First-principles data

r²SCAN run on crystalline VAlN₂/ZrO₂, with 7 interfacial O atoms per nm² (remark: a learned potential made the glass) finished: vacuum work function of the separated metal slab = 6.432 eV
r²SCAN run on largely disordered Al₃Cd/ZrO₂, with 4.5 interfacial O atoms per nm² (remark: a learned potential made the glass) finished: vacuum work function of the separated metal slab = 4.515 eV
r²SCAN run on crystalline Ta₃Nb/Al₂O₃, with 2 interfacial O atoms per nm² (remark: a learned potential made the glass) finished: vacuum work function of the separated metal slab = 4.609 eV, unrelaxed work of separation = 2.525 J m⁻²
r²SCAN run on crystalline Pd on amorphous HfO2 with 2 O/nm² between them (remark: a learned potential made the glass) finished: vacuum work function of the separated metal slab = 5.878 eV, unrelaxed work of separation = 1.720 J m⁻²
r²SCAN run on Sb₃Ir/Al₂O₃ (remark: a learned potential made the glass) finished: vacuum work function of the separated metal slab = 4.466 eV, unrelaxed work of separation = 0.202 J m⁻²
r²SCAN run on crystalline NbAlN₂/ZrO₂, with 2 interfacial O atoms per nm² (remark: a learned potential made the glass) finished: vacuum work function of the separated metal slab = 4.461 eV, unrelaxed work of separation = 3.859 J m⁻²
r²SCAN run on Sn₃Tc/Al₂O₃ (remark: a learned potential made the glass) finished: vacuum work function of the separated metal slab = 4.272 eV, unrelaxed work of separation = 0.396 J m⁻²
r²SCAN run on VSi₃/HfO₂ (remark: a learned potential made the glass) finished: vacuum work function of the separated metal slab = 4.711 eV, unrelaxed work of separation = 1.565 J m⁻²
r²SCAN run on Ag₃Zn/HfSiO₄ (remark: a learned potential made the glass) finished: vacuum work function of the separated metal slab = 4.026 eV, unrelaxed work of separation = 0.397 J m⁻²
r²SCAN run on Ag₃Ni/Al₂O₃ (remark: a learned potential made the glass) finished: vacuum work function of the separated metal slab = 4.210 eV, unrelaxed work of separation = 0.663 J m⁻²
r²SCAN run on Nb₃Mg/Al₂O₃ (remark: a learned potential made the glass) finished: vacuum work function of the separated metal slab = 3.455 eV, unrelaxed work of separation = 2.130 J m⁻²
r²SCAN run on Zn₃Tl/ZrO₂ (remark: a learned potential made the glass) finished: vacuum work function of the separated metal slab = 3.909 eV, unrelaxed work of separation = 0.492 J m⁻²